{"compound": "C6Cl6", "space_group": "P21/c", "system": "biaxial ε_∥ = +0.5%, (100) plane", "method": "DFT (LDA)", "remark": "doubtful", "m_h* (harmonic average over directions) [m0]": 3.521}
{"compound": "C5H6IN3O2", "space_group": "P212121", "system": "at 1 GPa", "method": "HSE06+D3(BJ)", "remark": "doubtful", "m_h* (harmonic average over directions) [m0]": 5.957}
{"compound": "KNaSr2Cl6", "space_group": "R3", "system": "biaxial ε_∥ = -2.4%, (10-10) plane", "method": "OFR2", "remark": "doubtful", "m_h* (harmonic average over directions) [m0]": 1.667}
{"compound": "LaYO3", "space_group": "R-3", "system": "+1.5% biaxial strain in the (11-20) plane", "method": "hybrid DFT (HSE06)", "remark": "doubtful", "m_h* (harmonic average over directions) [m0]": 1.465}
{"compound": "SrPdBr6", "space_group": "R-3", "method": "MS0", "remark": "doubtful", "m_h* (harmonic average over directions) [m0]": 6.416}
{"compound": "C22H15Br2O6P", "space_group": "P1", "method": "MGGAC", "m_h* (harmonic average over directions) [m0]": 3.296}
{"compound": "ScAgSe2", "space_group": "P-3m1", "system": "biaxial ε_∥ = +2.25%, (10-10) plane", "method": "mBEEF", "m_h* (harmonic average over directions) [m0]": 0.310, "E_strain [meV per atom]": -2.548, "mean in-plane stress (negative in compression) [GPa]": -0.508}
{"compound": "Mg2AlBiO6", "space_group": "R3", "system": "biaxial ε_∥ = +1.6%, (0001) plane", "method": "DFT-PBEsol", "remark": "doubtful", "m_h* (harmonic average over directions) [m0]": 2.152}
{"compound": "cubic GeTiO3", "method": "AM05", "remark": "doubtful", "m_h* (harmonic average over directions) [m0]": 1.446}
{"compound": "Li2AgTaSeS3", "space_group": "P1", "method": "DFT-PBEsol", "remark": "doubtful: the gap is so narrow that the bands may be inverted", "m_h* (harmonic average over directions) [m0]": 1.894}
{"compound": "Cs2InCl5", "space_group": "P4/mmm", "system": "uniaxially strained by +0.5% along [100]", "method": "DFT (LDA)", "remark": "doubtful", "m_h* (harmonic average over directions) [m0]": 1.829}
{"compound": "β-oxygen (O)", "system": "biaxial ε_∥ = +1%, (0001) plane", "method": "HSE06+D3", "remark": "doubtful: two programs disagree under rVV10", "m_h* (harmonic average over directions) [m0]": 4.947}
{"compound": "CaAg2SnS4", "space_group": "I-42m", "method": "PBEsol+D3", "m_h* (harmonic average over directions) [m0]": 0.557}
{"compound": "hexagonal La2O3", "system": "strained +3.6% in shear between [0001] and [1-100]", "method": "WC", "remark": "doubtful", "m_h* (harmonic average over directions) [m0]": 1.545}
{"compound": "Mg4Ge3Se5Te2", "space_group": "R3m", "method": "DFT-PBEsol", "m_h* (harmonic average over directions) [m0]": 0.939}
{"compound": "Sr2GeO4", "space_group": "Fddd", "method": "DFT-PBEsol", "remark": "doubtful", "m_h* (harmonic average over directions) [m0]": 1.789}
{"compound": "AgAuCaO2", "space_group": "C2/c", "method": "WC", "m_h* (harmonic average over directions) [m0]": 0.871}
{"compound": "CsTiSe2", "space_group": "C2/c", "system": "under biaxial strain of -3% in the (100) plane, other dimensions fixed", "method": "DFT (r2SCAN)", "remark": "doubtful", "m_h* (harmonic average over directions) [m0]": 4.208}
{"compound": "Ti2N2O", "space_group": "P-3m1", "method": "r2SCAN+D3(BJ)", "m_h* (harmonic average over directions) [m0]": 0.285}
{"compound": "Ga2B2N3P", "space_group": "R3m", "method": "DFT (r2SCAN)", "m_h* (harmonic average over directions) [m0]": 0.378}
{"compound": "LiTaO3", "space_group": "Pnma", "system": "at 3 GPa", "method": "SG4", "m_h* (harmonic average over directions) [m0]": 2.915}
{"compound": "Cu2HgSiS4", "space_group": "I-42m", "system": "at 8 GPa", "method": "OFR2", "m_h* (harmonic average over directions) [m0]": 0.412}
{"compound": "As2OS2", "space_group": "C2/m", "method": "r2SCAN+D3(BJ)", "remark": "doubtful", "m_h* (harmonic average over directions) [m0]": 0.987}
{"compound": "Pb3Cd2S5", "space_group": "I4/mmm", "system": "biaxial ε_∥ = +0.75%, (100) plane", "method": "DFT (LDA)", "m_h* (harmonic average over directions) [m0]": 0.238}
{"compound": "ScBiS3", "space_group": "R3c", "system": "biaxial ε_∥ = +2%, (0001) plane", "method": "hybrid DFT (HSE06)", "remark": "doubtful: two programs disagree under PBEsol", "m_h* (harmonic average over directions) [m0]": 0.984}
{"compound": "CsLiZrF6", "space_group": "P312", "system": "biaxial ε_∥ = -3%, (0001) plane", "method": "vdW-DF-cx", "m_h* (harmonic average over directions) [m0]": 2.352}
{"compound": "LiCd2GaSe4", "space_group": "I-42m", "method": "vdW-DF-C09", "m_h* (harmonic average over directions) [m0]": 0.334}
{"compound": "C23H12F3NO6Se4", "space_group": "P-1", "method": "rVV10", "m_h* (harmonic average over directions) [m0]": 2.898, "isotropic shear modulus μ (Hill approximation) [GPa]": 4.91, "Hill-averaged Young's modulus [GPa]": 13.17, "Poisson's ratio (Voigt–Reuss–Hill average)": 0.342}
{"compound": "C2H2N6O4", "space_group": "P21/c", "system": "at 2 GPa", "method": "r2SCAN+D3(BJ)", "remark": "doubtful: two programs disagree under rVV10", "m_h* (harmonic average over directions) [m0]": 5.101}
{"compound": "Pb3O4", "space_group": "P42/mbc", "system": "under biaxial strain of +2% in the (100) plane, other dimensions fixed", "method": "DFT-PBEsol", "remark": "doubtful", "m_h* (harmonic average over directions) [m0]": 1.163}
{"compound": "C14H24Sn2", "space_group": "C2/m", "method": "r2SCAN+D3(BJ)", "remark": "doubtful", "m_h* (harmonic average over directions) [m0]": 2.511}
{"compound": "AgAuZnSiS4", "space_group": "I-4", "system": "biaxial ε_∥ = +2%, (001) plane", "method": "optB88-vdW", "remark": "doubtful", "m_h* (harmonic average over directions) [m0]": 0.986}